First-principles data

HSE run on In3GaSe3S [#156], biaxially strained by -2% in the (0001) plane finished: theoretical min. direct gap = 1.594 eV
PET-OMat-S (machine-learned potential) run on CrFeCo4Ge2 [#166], biaxially strained by -2% in the (0001) plane finished: mean atomic volume = 11.5 A^3/atom